DFT-HSE06 gives Pb on Si's site in β-Si3N4 in P63/m (charge -1, spin 1/2, about Cs symmetry, nucleus: Pb with 4 N at 2.12 to 2.15 Å, part of the defect and with the most spin) (remark: this charge is never the stable one; the isotropic part lacks core polarization) an a_iso for ²⁰⁷Pb of 33809 MHz and a b for ²⁰⁷Pb (A∥ = a + 2b) of -32.2 MHz.